With r²SCAN, we obtain for the point defect Ce_{Al} in rhombohedral AlLaO₃ (R3̄c, no. 167) a distance from the Ce atom to its nearest neighbour, O (charge +1) of 2.12 Å, a displacement of the Ce atom from the lattice site (charge +1) of 0.00 Å, a distance from the Ce atom to its nearest neighbour, O (charge 0) of 2.17 Å and a displacement of the Ce atom from the lattice site (charge 0) of 0.00 Å.

Calculations on the point defect Ce_{Hf} in HfO₄Zr (P1̄, no. 2) (ordered alloy) with HSE06 (remark: this charge state isn't settled) yield a distance from the Ce atom to its nearest neighbour, O (charge +2) of 2.11 Å and a displacement of the Ce atom from the lattice site (charge +2) of 0.14 Å.